{"formula": "SnF4(001)", "case": "top Sn atom (originally bonded to 6 F) carrying 1 dmae (the surface has 1 F fewer; dmae = 2-dimethylaminoethoxide), simulation cell with a 1.65 nm² cross-section parallel to the surface", "xc": "r2SCAN+rVV10", "Bader charge of the Sn atom [e]": 2.68, "overall QTAIM (Bader) charge of the ligands [e]": -0.25, "Sn atom outward displacement [Å]": 0.25, "shortest bond length between the Sn atom and the surface [Å]": 2.11, "number of surface atoms still bonded to the Sn atom": 4}